r2SCAN run on Ba4Au2AsP in P2/m finished: lowest zone-center optical phonon frequency (negative if imaginary) = 28.12 1/cm, average lattice thermal conductivity at 300 K = 1.114 W m⁻¹ K⁻¹, isotopically pure lattice thermal conductivity κ_pure at 300 K, averaged over x, y and z = 1.115 W m⁻¹ K⁻¹